DFT (r2SCAN) run on IrMn2Te (No. 129) finished: states at Fermi level = 0.63 per eV per atom